r2SCAN+rVV10//rev-vdW-DF2 gives the reaction Al(acac)I2* → Al(acac)I* + I* on Al-terminated θ-CuAl2(001) (acac: acetylacetonate) (remark: the same calculation in rev-vdW-DF2 missed its lab check; an adsorbate has partly split) a forward activation barrier from the adsorbed reactant of 0.03 eV. r2SCAN+rVV10//rev-vdW-DF2 gives *CH$_3$F → *CH$_3$ + *F on NbSi$_2$(10$\bar{1}$2) (Si-terminated) (remark: the same calculation in rev-vdW-DF2 missed its lab check; a structure isn't fully relaxed) a forward activation barrier from the adsorbed reactant of 0.78 eV and a transition-state level on the energy profile, with the gas-phase reactant as zero of 0.49 eV. optB88-vdW//rev-vdW-DF2 predicts that CH₂C(O)CHCHCHC* → CH₂C(O)CCHCHC* + H* on Rh(211) (remark: the same calculation in rev-vdW-DF2 missed its lab check) has a forward activation barrier from the adsorbed reactant of 0.96 eV. optB88-vdW//rev-vdW-DF2 gives *MoOI → *MoI + *O on Mo$_3$Si(110) (Si-terminated) (remark: the same calculation in rev-vdW-DF2 missed its lab check) a forward activation barrier from the adsorbed reactant of 0.96 eV. RPBE//rev-vdW-DF2 predicts that the reaction SiClCH3* → SiCH3* + Cl* on Si-terminated tetragonal WSi2(112) has a forward activation barrier from the adsorbed reactant of 0.32 eV. rev-vdW-DF2 predicts that the loss of one H atom from adsorbed HCOO to the Mo(321) surface, leaving CO$_2$* and H* (remark: this method missed its lab check) has a forward activation barrier from the adsorbed reactant of 0.77 eV. rev-vdW-DF2 predicts that the reaction cyclo[CH2CHCHCHCHCH]* → C6H6* + H* on Si-terminated C54-TiSi2(111) (remark: this method missed its lab check) has a forward activation barrier from the adsorbed reactant of 0.54 eV. rev-vdW-DF2 gives the elementary step COH* + * → OH* + C* on Cu(111) (remark: this method missed its lab check) a forward activation barrier from the adsorbed reactant of 2.16 eV. RPBE//rev-vdW-DF2 predicts that the surface reaction cyclo[CH$_2$CH$_2$CH$_2$CH$_2$CH$_2$](ads) → cyclo[CH$_2$CH$_2$CH$_2$CH$_2$CH](ads) + H(ads) on Ir(111) (remark: the reactant is unbound in this method, so this means little) has a forward activation barrier from the adsorbed reactant of 0.78 eV. optB88-vdW//rev-vdW-DF2 gives the reaction SiCl* → Cl* + Si* on Si-terminated TaSi2(10-12) (remark: the same calculation in rev-vdW-DF2 missed its lab check; DFT didn't follow the whole path) a forward activation barrier from the adsorbed reactant of 0.70 eV. r2SCAN+rVV10//rev-vdW-DF2 gives the surface reaction Al(CH$_2$CHCH$_2$)(CH$_3$)$_2$_ads → Al(CH$_2$CHCH$_2$)(CH$_3$)_ads + CH$_3$_ads at the Al/Ir-terminated (110) surface of IrAl (remark: the same calculation in rev-vdW-DF2 missed its lab check; close to its periodic image, so may depend on the cell's size) a forward activation barrier from the adsorbed reactant of 0.29 eV and a transition-state level on the energy profile, with the gas-phase reactant as zero of -2.94 eV. r2SCAN+rVV10//rev-vdW-DF2 predicts that the reaction CH2CCHC(CH2)O* → CH2C(O)CHCCH* + H* on Sc/Si-terminated ScSi(010) (axes c < a < b) (remark: the same calculation in rev-vdW-DF2 missed its lab check) has a forward activation barrier from the adsorbed reactant of 1.20 eV. optB88-vdW//rev-vdW-DF2 predicts that the surface reaction SiI$_3$CH$_2$CHCH$_2$_ads → CH$_2$CHCH$_2$_ads + SiI$_3$_ads at the Co/Si-terminated (100) surface of CoSi (remark: the same calculation in rev-vdW-DF2 missed its lab check; a lower path, on which other bonds change too, may exist) has a forward activation barrier from the adsorbed reactant of 1.03 eV and a transition-state level on the energy profile, with the gas-phase reactant as zero of -1.33 eV. rev-vdW-DF2 predicts that the reaction Ta(N(CH3)2)N* → TaN* + N(CH3)2* on N-terminated ε-TaN(10-11) (remark: this method missed its lab check) has a forward activation barrier from the adsorbed reactant of 0.75 eV. rev-vdW-DF2 gives CH$_3$N(C)CH$_2$CH$_2$NCH$_3$(a) → CH$_3$N(C)CH$_2$CH$_2$NCH$_2$(a) + H(a) on NiAl(110)-Al/Ni (remark: this method missed its lab check) a forward activation barrier from the adsorbed reactant of 0.84 eV. r2SCAN+rVV10//rev-vdW-DF2 predicts that Al(CH$_3$CH(CH$_2$)CH$_3$)I* decomposition to AlI* and CH$_3$CH(CH$_2$)CH$_3$* on the Al termination of Al$_3$Ta(110) (remark: the same calculation in rev-vdW-DF2 missed its lab check; the top lies below the separated reactants or products) has a forward activation barrier from the adsorbed reactant of 0.72 eV. r2SCAN+rVV10//rev-vdW-DF2 gives the reaction HCl* → Cl* + H* on Si-terminated tetragonal MoSi2(112) precovered with 3.2 CH per nm² (1.24 nm² cell) (remark: the same calculation in rev-vdW-DF2 missed its lab check on clean surfaces' barriers) a forward activation barrier from the adsorbed reactant of 0.07 eV, an activation energy of the reverse reaction from the separately adsorbed products of 2.38 eV and a transition-state energy relative to that on the clean surface, both referenced to the gas phase of -0.19 eV. RPBE//rev-vdW-DF2 gives SiF(a) → F(a) + Si(a) on the CoSi$_2$(111) surface terminated by Si (remark: the saddle has no imaginary mode on a rigid slab) a forward activation barrier from the adsorbed reactant of 1.17 eV. rev-vdW-DF2 predicts that the reaction Ru(tmm)(CO)3* → Ru(CO)3* + tmm* on Ru(0001) precovered with 7.5 H per nm² (1.59 nm² cell, tmm: trimethylenemethane) (remark: this method missed its lab check on clean surfaces' barriers; an adsorbed state may be short-lived; DFT didn't follow the whole path) has a forward activation barrier from the adsorbed reactant of 0.40 eV. r2SCAN+rVV10//rev-vdW-DF2 gives the reaction Ti(N(CH3)2)(Cp)* → Ti(N(CH3)2)* + (Cp)* on N/Ti-terminated TiN(100) (remark: the same calculation in rev-vdW-DF2 missed its lab check) a forward activation barrier from the adsorbed reactant of 2.59 eV. r2SCAN+rVV10//rev-vdW-DF2 gives the surface reaction CHC_ads → CH_ads + C$_{ads}$ at the Al/Rh-terminated (110) surface of RhAl (remark: the same calculation in rev-vdW-DF2 missed its lab check) a forward activation barrier from the adsorbed reactant of 2.27 eV. RPBE//rev-vdW-DF2 predicts that NH$_3$* → NH$_2$* + H* on the Mo/N-terminated β-Mo$_2$N(001) surface (remark: the program warned about an electronic state) has a forward activation barrier from the adsorbed reactant of 1.24 eV. r2SCAN+rVV10//rev-vdW-DF2 gives the reaction SiH2Cl2* → SiHCl2* + H* on Ni/Si-terminated NiSi(111) (remark: the same calculation in rev-vdW-DF2 missed its lab check) a forward activation barrier from the adsorbed reactant of 0.16 eV and a transition-state level on the energy profile, with the gas-phase reactant as zero of -0.26 eV. RPBE//rev-vdW-DF2 predicts that *CH$_3$C(CH$_2$)CH$_2$ → *CH$_3$C(CH)CH$_2$ + *H on RuAl(100) (Al-terminated) has a forward activation barrier from the adsorbed reactant of 1.47 eV.